Computed values

Compound; Space group; System; Theory; Volume [Å³/atom]
tin zinc oxide Sn₃ZnO₄; Cm; -; rev-vdW-DF2; 17
ordered CdS₀.₅Se₀.₅; P3m1; -; PBEsol; 26
ordered Zr₀.₅Ti₀.₅Si; Pmc2₁; under uniaxial strain of +2% in the [001] direction; PET-OMat-S (machine-learned potential); 17
ordered Hf₀.₇₅Zr₀.₂₅O₂; P4̄m2; -2% (100) biaxial strain; PET-MAD-S 1.6 (machine-learned potential); 11